DFT results

[r2SCAN+rVV10 with HSE06 band edges] TaSi₂ (101̄0) (P6₄22) on a Cu₂SiSe₃ (010) (Cc) substrate (remark: this method failed a lab check: a barrier's change between two metals on one substrate): n-type Schottky barrier height = 0.836 eV, p-type Schottky barrier height = 0.577 eV
[r2SCAN+rVV10] CoF₂ (110) (P4₂/mnm) with a Mo (110) (Im3̄m) overlayer, coincidence cell 4: shortest nearest-neighbor distance across the interface = 2.22 Å, interfacial dipole shift = -1.10 eV
[r2SCAN+rVV10] BaCu₄S₃ (011) (Cmcm) with a CaIn₂P₂ (101̄0) (P6₃/mmc) overlayer: work of separation W_sep = 0.682 J m⁻², shortest nearest-neighbor distance across the interface = 2.28 Å, interfacial dipole shift = -1.08 eV
[r2SCAN+rVV10] SiB₃ (100) (Imma) with a RuSb₂ (010) (Pnnm) overlayer: work of separation W_sep = 2.55 J m⁻², shortest nearest-neighbor distance across the interface = 2.30 Å, interfacial dipole shift = -0.584 eV
[r2SCAN+rVV10 with HSE06 band edges] MgBr₂ (0001) (P3̄m1)/GaP (111)A (F4̄3m), coincidence cell 2: valence-band offset (film minus the substrate) = -3.46 eV, conduction-band offset (film minus the substrate) = -0.210 eV
[r2SCAN+rVV10 with HSE06 band edges] NbB (010) (Cmcm) on a HfZrO₄ (001) (P1̄) [baddeleyite (001)] substrate (remark: this method failed a lab check: a barrier's change between two metals on one substrate): n-type Schottky barrier height = 1.40 eV, p-type Schottky barrier height = 3.96 eV
[r²SCAN] Ti₂WSi₆ (C222, #21): average volume per atom = 13.7 Å3/atom
[r2SCAN+rVV10 with HSE06 band edges] Li (110) (Im3̄m) on a CuGaTe₂ (110) (I4̄2d) substrate (remark: this method failed a lab check: a barrier's change between two metals on one substrate): n-type Schottky barrier height = 0.346 eV, p-type Schottky barrier height = 0.853 eV